ScGa3N4 (P-43m) by DFT-LDA → ΔE_mix vs. F-43m ScN and F-43m GaN 65.17 meV atom⁻¹